Calculated properties

## Mn1 Nb1 Zn6 (P4/mmm, no. 123)
HSE06 results
calculated band gap: 0.00 eV

## ordered TiS0.5Se1.5 (Pmm2, no. 25)
SOGGA results
calculated band gap: 0.00 eV

## Au5 Bi2 Co1 In2 (P3m1, no. 156)
PET-OMat-S (machine-learned potential) results
formation energy: 0.02 eV/atom

## Cr1 Mn2 Pd1 (Fm-3m, no. 225)
LDA (VWN) results
remark: doubtful
density of states within about 0.2 eV of the Fermi level: 1.263 states/eV per atom
mean Fermi velocity: 2.286 10⁵ m/s
spin polarisation near the Fermi level: -15.38 %
largest spin moment on one atom: 2.968 μB

## Al4 Cu1 Ge2 La1 (R-3m, no. 166)
MACE-MPA-0 (machine-learned potential) results
remark: without LO-TO splitting
highest zone-center phonon: 279 cm-1

## C10H8BI2N2 (P-1, no. 2)
BEEF-vdW results
lowest optical phonon at the zone centre (negative if imaginary): 22.94 cm⁻¹

## Be2 S7 Zn5 (R3m, no. 160)
r2SCAN results
electron effective mass: 0.27 m_e

## Ag6Si (P4/mmm)
r2SCAN results
lowest optical phonon at the zone centre (negative if imaginary): 77.00 cm⁻¹

## Hf2NbSnS8 (P2/m)
optB88-vdW results
density of states within about 0.4 eV of the Fermi level: 0.279 states/eV per atom

## ordered Si0.5Sn0.5 (P4122, no. 91), under +5.4% shear between [100] and [001]
r2SCAN results
mean distance to the nearest neighbour: 2.513 Å
shortest distance from Sn to its first shell of neighbours: 2.588 Å
longest distance from Sn to its first shell of neighbours: 2.768 Å

## Ga2Al2NAs3 (P-4m2), on the lattice of In2Al2NAs3
LDA results
remark: doubtful: the gap is so narrow that the bands may be crossed or inverted
calculated smallest direct gap: 0.022 eV

## Au1 Cl2 Li1 (R-3m, no. 166)
PBEsol results
volume: 20.8 Å³/atom